DFT results

ordered CaAlSi<sub>0.5</sub>Ge<sub>0.5</sub>O<sub>4</sub>F in C2 was studied in SevenNet-0+D3(BJ) (machine-learned potential), where its shear modulus (Hill average) equals 56.42 GPa, its Young's modulus (Hill average) equals 145.5 GPa, its Poisson's ratio (Hill average) equals 0.290, its longitudinal speed of sound in a polycrystal equals 7.162 km/s, its transverse speed of sound in a polycrystal equals 3.897 km/s and its elastic Debye temperature equals 578.5 K.
Within rVV10, ordered NbS<sub>0.5</sub>Se<sub>0.5</sub>Te in P3m1 (P3m1 order with 20% unlike pairs) is found to have a density of states within about 0.4 eV of the Fermi level of 0.760 states/eV per atom and an energy relative to the P3m1 order with 0% unlike pairs of -1.957 meV/atom.
Within r²SCAN, In<sub>3</sub>IrO in R-3c is found to have a density of 10.36 g/cm³, a mean distance to the nearest neighbour of 2.439 Å, a lattice constant a of 6.848 Å, a lattice constant c of 13.09 Å and a mean distance from the In site to its 2 nearest neighbours of 2.386 Å.
Within GGA-PBEsol, Zr<sub>4</sub>Ir<sub>2</sub>Co in R-3m (at 8 GPa) is found to have a volume of 17.9 Å³ per atom.